DFT results

At the r2SCAN+rVV10 level, a substrate-free ultrathin HfO2 film (polar orthorhombic Pmn21 parent phase, (100) orientation, 8 cation layers) (indexed on a 3.4 × 5.1 × 3.8 Å cell, bare) (remark: not checked against measurements; the k-mesh can miss a band edge) shows a mean ionization potential (IP) of the top and bottom surfaces of 5.66 eV, an electron affinity E_vac − EC (avg. of both sides) of 1.97 eV and a calculated bandgap energy (counting any surface states) of 3.7 eV.